Calculated properties

Q: What does PBEsol give for a (101) thin film of Sr₂Sb₂Te (ca. 12 Å thick, in the ordered crystal's own setting, outermost Sb sites occupied by Nb)?
A: The density of states N(E) averaged over approximately EF ± 0.2 eV is 1.238 states/eV per atom.